First-principles data

Hf₂PtS₂TeSe₃ (Cm) by r2SCAN+D3(BJ) -> volume 24.1 Å³/atom
indium arsenide InAs, neutral indium vacancy, 32-atom simulation cell, As-rich chemical potentials by DFT (PBEsol) (remark: doubtful) -> defect formation energy 2.49 eV
Cd₄HgSeTe₄ (Imm2), (100)-oriented surface, film 6.8 angstroms in thickness by r2SCAN meta-GGA -> electron affinity 3.84 eV
BaZn₂InSn intermetallic, (100)-oriented slab, thickness: approx. 9 Å, indexing: ordered cell, substitution: Tl for outermost In by HSE06 hybrid DFT -> calculated band gap 0.00 eV
Ta6Mo5Co (Immm) by EAM (force field) -> shear modulus (Hill average) 75.61 GPa, Young's modulus (Hill average) 201.4 GPa, Poisson's ratio (Hill average) 0.332, longitudinal speed of sound in a polycrystal 4.692 km/s, transverse speed of sound in a polycrystal 2.353 km/s, elastic Debye temperature 308.9 K
scandium iridium rhodium boride Sc₂Ir₃Rh₃B₄ (P2/m), substitutional platinum impurity at the iridium site (site 1 of 2), 1 out of 6 by HSE06 hybrid DFT -> substitution energy 0.48 eV
2Ha-TaSe₂, substitutional gold impurity at the tantalum site, 1 out of 8 by rVV10 (remark: doubtful: the cells may differ in a second way, such as a distortion that only some of them made, so their differences needn't come from the stated change) -> density of states within about 0.4 eV of the Fermi level 0.511 states/eV per atom
K₂RuO₂F₄ (C2/m), neutral hydrogen interstitial, 36-atom simulation cell, with respect to the elemental phases by SevenNet-l3i5 (machine-learned potential) -> defect formation energy -1.70 eV
calcium rhodium silicide CaRhSi (P4/nmm), substitutional indium impurity at the silicon site, 1 out of 8 by r2SCAN+rVV10 -> substitution energy 0.92 eV
iron bismuth oxide FeBiO₄ (I4₁md) by BEEF-vdW (remark: doubtful: the result may owe much to the strain of another method's geometry) -> density of states within about 0.4 eV of the Fermi level 0.321 states/eV per atom, spin polarisation near the Fermi level -23.74 %, largest spin moment on one atom 2.772 μB
Zr₂Al₃ intermetallic, (110)-oriented slab, ~9 Å slab cut parallel to {210} of the cubic parent structure, with Sn occupying the outermost Al sites by r2SCAN meta-GGA -> work function 3.70 eV
Co₃NiSiGe (Pmn2₁), neutral silicon vacancy, 24-atom simulation cell, with respect to the elemental phases by DFT (PBEsol) -> defect formation energy 3.12 eV
manganese cobalt antimonide MnCoSb (Fm3̄m) by PBEsol+DMFT -> largest lasting moment of a d shell in the paramagnet 3.652 μB, largest instantaneous moment of a d shell 3.774 μB
LaFe₂PN (Cmcm) by SOGGA (remark: doubtful: it includes the strain energy of another functional's geometry) -> energy of formation -0.98 eV/atom
Mg₄CuZn intermetallic (I422), (100)-oriented surface, film 6.5 angstroms in thickness by HSE12s (remark: doubtful) -> density of states within about 0.2 eV of the Fermi level 0.357 states/eV per atom
W₃Mo₄ intermetallic (I4/mmm), neutral molybdenum vacancy (site 2 of 2), 35-site supercell by HISS -> density of states within about 0.4 eV of the Fermi level 0.399 states/eV per atom